r²SCAN-D4//ωB97X-D3(BJ) gives the gas-phase dissociative electron attachment e⁻ + Mo(EtCp)(CO) → Mo(CO) + EtCp⁻ (remark: not checked against measurements) a thermochemical threshold E_th(0 K) of 2.25 eV. rev-vdW-DF2 predicts that CH3CH2CH3 adsorbed on Mo(321) has a carbon–carbon bond length in the adsorbate of 1.53 angstrom. r2SCAN meta-GGA gives an interstitial hydrogen atom adjacent to a fluorine-on-oxygen substitution in monoclinic HfO2 (4-fold Hf-coordinated O site, mean distance 2.20 Å, total magnetic moment 1 μB for q = -1 and 0 μB for q = -2, metastable configuration for q = -1) (remark: it has rearranged away from the named sites; one charge is never the lowest (negative U); the host also self-traps holes; such values missed their lab check) an emission linewidth at 0 K for hole capture by the -2 charge state of 0.47 eV. HSE06 hybrid DFT predicts that Y3Os8B6 (space group #69) (r2SCAN-relaxed structure, a < b < c) has a G/A (ballistic) across (001) of 0.415 ×10¹⁵ S/m², a G/A (ballistic) across (100) of 0.450 ×10¹⁵ S/m², a G/A (ballistic) across (010) of 0.358 ×10¹⁵ S/m², a G/A (ballistic) across (110) of 0.428 ×10¹⁵ S/m², a G/A (ballistic) across (101) of 0.447 ×10¹⁵ S/m² and a G/A (ballistic) across (011) of 0.385 ×10¹⁵ S/m². r²SCAN ΔSCF on r²SCAN+rVV10 geometries gives a C atom (in C6H6N; bonded to N and 2 C) of the adsorbed product of the step OH* + aniline → NHPh* + H2O on hydroxylated α-Al2O3(0001), with 15.3 bridging OH per nm² (coverage 0.73 per nm²) (remark: not checked against measurements; the product may have lower forms) a ΔBE(C 1s) vs. C bonded to N and 2 C in C6H5NH2(g) of -1.73 eV, an initial-state part of the C 1s shift (relative to C bonded to N and 2 C in gaseous aniline) of -0.58 eV and a final-state (screening) part of the C 1s shift (relative to C bonded to N and 2 C in gaseous aniline) of -1.15 eV. ωB97M-V/C-PCM//B3LYP-D4 predicts that the Ge(GeH3)3-H + HO2⁻ reaction (aqueous Ge–H oxidation, Ge cluster model) (3 additional explicit water molecules, 1 M etchant, single-step oxidation) (remark: this method missed its lab check; the change with temperature is unreliable; probably too high, as this functional overestimates saddles with a long O-O bond; ωB97M-V's barriers for Ge and SiGe are far above those from measured etch rates) has a base-10 logarithm of the per-bond Eyring rate in s⁻¹ at 80 °C and an etchant concentration of 1 mol L⁻¹ of -8.5. PBEsol + Boltzmann transport with a constant mean free path gives Pt7Cu (space group Fm-3m) (r2SCAN structure) (remark: not checked against measurements) a Δρ_⊥/ρ_0 (orbital, averaged over three axes, Bλ = 100 T·nm) of 4.8 %, a Δρ_⊥/ρ_0 (orbital, averaged over three axes, Bλ = 1000 T·nm) of 67 %, a longitudinal orbital magnetoresistance Δρ/ρ at Bℓ = 100 T nm, averaged over three axes of 3.3 % and a longitudinal orbital magnetoresistance Δρ/ρ at Bℓ = 1000 T nm, averaged over three axes of 43 %. PW6B95-D3(BJ)//ωB97X-D3(BJ) gives the gas-phase reaction GeCl4 + HCOOH → GeCl3OCHO + HCl (remark: the same calculation in ωB97M-V missed its lab check on activation energies) an enthalpic barrier at 298 K from infinitely separated reactants along the singlet reaction path of 74.8 kJ/mol. r2SCAN meta-GGA predicts that an O atom (bonded to 4 In; 3.44 Å from the defect) at an O vacancy (charge 0; the missing O was bonded to 3 In; nearest metals In at 1.8 Å, In at 2.2 Å, In at 2.3 Å, In at 2.8 Å and Ga at 3.8 Å) in amorphous In-Ga mixed oxide with a molar In-to-Ga ratio of 3:1 (remark: such values missed their lab check; a learned potential made the glass) has a ¹⁷O quadrupole coupling C_Q (eQV_zz/h) of 3.46 MHz and a quadrupole asymmetry parameter η of 0.35. HSE06 hybrid DFT gives O interstitial in amorphous In-Ga-O (In:Ga = 1:2) (site relaxing to an O–O peroxide dimer in the 0 charge state, with neighbors Ga at 1.83 Å and In at 2.26 Å on one end, two In at 2.14 and 2.45 Å on the other) (remark: a learned potential made the glass; not checked against measurements, and a related check on crystals missed; one site in one model; includes a lasting rearrangement of the glass) a charge-state transition level (0/−2) referenced to the VBM of 1.62 eV. rev-vdW-DF2 with HSE06 band edges predicts that a hafnium-on-silicon substitution in GeSi3 (space group #115) (ordered alloy, host site 2g (neighbors: 2 × Si, 2 × Ge, ⟨d⟩ = 2.38 Å), μ_i = μ_i(pure element)) (remark: not checked against measurements) has an energy of defect formation with the Fermi level at the gap centre of 2.34 eV and a defect charge state q (E_F at midgap) of 0.00 e. r²SCAN+rVV10 predicts that an S atom (in F3S; bonded to 3 F, and to Rh of the surface) of reacted SF6 (split into F3S (on Rh) and 3 × F (on Rh)) on bare Rh(111) (coverage 1.01 per nm²) (remark: other products may be lower) has a shortest S–F bond of 1.57 angstrom, a largest bond length d(S–F) of 1.59 angstrom, a S–Rh bond length to the surface of 2.55 angstrom and a height h above the top non-H atom of the adsorbate-free slab of 2.5 angstrom. HSE06 hybrid DFT predicts that Sc-doped m-ZrO2 (space group P21/c), 6.25 cat.% Sc, with 1.56% compensating and 3.12% uncompensated vacancies on the O sites (zero external stress, random alloy modelled by one Zr30Sc2O61 SQS) (remark: not checked against measurements) has a smallest pseudocubic lattice constant of 5.151 angstrom, an intermediate edge length of the pseudocubic cell of 5.180 angstrom and a long-axis lattice parameter of the pseudocubic cell of 5.312 angstrom. r²SCAN-D4/SMD//B3LYP-D4 predicts that the aqueous cleavage of the Ge-H bond of GeH(GeH3)2-H (a cluster model of germanium) by water (helped by H3PO4) (3 additional explicit water molecules, 1 M etchant, direct pathway without adduct formation) (remark: this method missed its lab check; the change with temperature is unreliable; ωB97M-V's barriers for Ge and SiGe are far above those from measured etch rates) has a base-10 logarithm of the per-bond Eyring rate in s⁻¹ at 80 °C and an etchant concentration of 1 mol L⁻¹ of -9.9 and a base-10 logarithm of the per-bond Eyring rate in s⁻¹ at 160 °C and an etchant concentration of 1 mol L⁻¹ of -7.6. PBEsol on HSE06 geometries gives the model's 4 Al atoms bonded to four O and one N in the amorphous Al2SiO5 in a stack of Al2SiO5 layer on the (0001) surface of GaN (remark: atoms' shifts narrowly missed their lab check; one small model of the interface; the frozen core made Al's shifts 12% off in test molecules) an average Al 2p binding-energy shift in the initial-state approximation, referenced to the mean of the aluminum atoms inside the amorphous Al2SiO5 of -0.20 eV, a minimum Al 2p binding energy shift without final-state screening, measured from the average line inside the amorphous Al2SiO5 of -0.86 eV and a highest initial-state contribution to the aluminum 2p binding-energy shift relative to the mean line inside the a-Al2SiO5 of 0.37 eV. ωB97M-V//ωB97X-D3(BJ) predicts that the gas-phase fragmentation of precursor ion SnCl2(OH2)⁺ to product ion SnCl2⁺ and neutral H2O (remark: not checked against measurements) has a 0 K dissociation energy of 1.48 eV. ωB97M-V//ωB97X-D3(BJ) predicts that the gas-phase dissociation AlCl2(OiPr)⁺ → AlCl2⁺ + OiPr (remark: not checked against measurements) has a 0 K dissociation energy of 2.87 eV. rev-vdW-DF2//r²SCAN+rVV10 predicts that BuSH adsorbed on Si(100)-(2×1), with one H on each dimer atom (not dissociated, surface concentration 0.85E14 cm-2) (remark: not checked against measurements) has an energy of adsorption, negative when adsorption is favorable of -0.38 eV. B2GP-PLYP-D3(BJ)//ωB97X-D3(BJ) predicts that gaseous Mo(EtCp)(NO)⁻ (quartet, anion of: (ethylcyclopentadienyl)(nitrosyl)molybdenum) (remark: the doublet is spin-contaminated, so the true gap may differ much; spin-contaminated) has an E_el(doublet) − E_el(quartet) of 0.27 eV. PBEsol ΔSCF on r²SCAN+rVV10 geometries predicts that an O atom (bonded to C, and to Ti of the surface) of intact adsorbed tBuCOOH on clean TiN(100) (adsorption density 0.86 nm⁻²) (remark: its lab check passed, but had no case like this; at best metastable, as a reacted form is lower; the hole is probably overscreened in this small cell) has an O 1s BE (vs. E_F, one-point calibration to experiment) of 531.35 eV. B3LYP-D4/C-PCM predicts that the first transition state in the aqueous cleavage of the Si-Si bond of SiH2(OH)-Si(SiH3)3 (a cluster model of silicon) by HF (3 further explicit waters, etchant at 1 mol/L, associative path; at this point: Si-F forms and 2 H transfers) has a Si(central)–Si(leaving) bond length of 2.371 angstrom, a magnitude of the unstable-mode frequency of 548 cm^-1, a length of the partially formed Si-F bond of 1.947 angstrom and an angle of the bond being formed to the leaving-group bond of 86 degrees. DFT-LDA predicts that the polar Pca2₁ phase of Hf0.5Zr0.5O2 with 6.25 cat.% Ti ((111) thin film under -1% biaxial strain, one quasirandom Hf15Zr15Ti2O64 supercell) (remark: not checked against measurements) has a mean strain-clamped static permittivity, electronic plus ionic of 23.6, an out-of-plane static relative permittivity of the film, strain-clamped of 24.4, a mean optical dielectric constant of 5.49, a static dielectric constant along the long a axis at fixed strain of 20.9, a κ along b (static, fixed strain) of 26.1 and a static dielectric constant parallel to the polarization axis c at constant strain of 23.8. r2SCAN meta-GGA predicts that an O atom (bonded to 3 Ga; 3.46 Å from the defect) at an O vacancy (charge 0; the missing O was bonded to 4 Ga; nearest metals Ga at 1.5 Å, Ga at 1.8 Å, Ga at 2.3 Å, Ga at 2.3 Å and Ga at 3.4 Å) in amorphous Ga2O3 (remark: not checked against measurements; a learned potential made the glass; with the core hole its sign may differ) has an initial-state O 1s core-level binding energy shift relative to the O average in the defect-free film of -0.01 eV and an initial-state contribution to the O 1s binding energy shift, referenced to the same atom with no defect present of -0.26 eV. HSE06 hybrid DFT predicts that Pt on Hf's site in HfZrO4 (space group Pc) (net spin 1 μB at charge -1 and 0 μB at charge -2, in a metastable form at charge -1) (remark: such values missed their lab check) has a PL band width W(0 K) for electron capture by the -1 state of 0.58 eV.